Computed values

| compound | space group | theory | remark | energy of mixing from Ba3Ti2SnO9 and Ba3Zr2SnO9 in the Cmmm structure [meV/atom] |
|---|---|---|---|---|
| Ba₃O₉SnTiZr | Amm2 | PBE+U | doubtful: the cell and its end members may not have kept one structure | 1.417 |